Calculated properties

formula	symmetry	theory	result
AlFeLa₂O₆	No. 148	SevenNet-0 (machine-learned potential)	elastic stiffness constant C44 72.27 GPa; VRH Poisson's ratio 0.291; polycrystalline longitudinal elastic wave velocity vl 6.399 km s⁻¹; transverse sound velocity vt of the polycrystalline aggregate 3.474 km s⁻¹; ΘD (elastic) 506.7 K
C₅Ge₇	No. 146	GFN1-xTB (tight binding)	elastic stiffness constant C44 53.33 GPa; VRH Poisson's ratio 0.249; empirically predicted hardness HV 11.05 GPa; polycrystalline longitudinal elastic wave velocity vl 6.357 km s⁻¹; transverse sound velocity vt of the polycrystalline aggregate 3.675 km s⁻¹; ΘD (elastic) 497.9 K